A top Cu atom (originally bonded to 3 Cl) carrying 1 OiPr (the surface has 1 Cl fewer) on CuCl(110) slab (periodic surface cell, 1.60 nm² in area) was studied in r2SCAN+rVV10 (remark: the whole slab distorted, so it may not be the real surface), where its Cu Bader charge equals 0.64 e, its total Bader charge of the ligands equals -0.58 e, its outward shift of the Cu atom equals -0.27 angstrom, its shortest bond length between the Cu atom and the surface equals 2.14 angstrom and its remaining surface coordination of the Cu atom, ligands excluded equals 1.